First-principles data

formula; case; theory; remark; computed band gap Eg (counting any defect levels) [eV]
tetragonal (P42/nmc) Hf0.5Zr0.5O2 doped with 18.8 at.% Si (cation basis); stress-free, one quasi-random Hf13Zr13Si6O64 cell; GGA-PBEsol; "not checked against measurements; the tetragonal cell is distorted, and is tetragonal only on average"; 3.9